Calculated properties

Q: What does r²SCAN give for an O vacancy filled by one H in amorphous In-Sn-Zn oxide, In:Sn:Zn atomic ratio 1:1:1 (charge +1, with H bonded to Zn at 1.79 Å, In at 2.09 Å, and 2.57 Å from the nearest O) (remark: a learned potential made the glass; this method's wavenumbers just missed their lab check)?
A: The highest harmonic wavenumber of H is 1122 cm-1 and the Bader charge of H is -0.50 e.

Q: What does r²SCAN give for H_O in a-InSbO (In:Sb = 5:1) (charge -1, with H bonded to In at 1.79 Å, In at 1.89 Å, and 2.44 Å from the nearest O) (remark: a learned potential made the glass; this method's wavenumbers just missed their lab check)?
A: The highest harmonic wavenumber of H is 1707 cm-1 and the Bader charge of H is -0.45 e.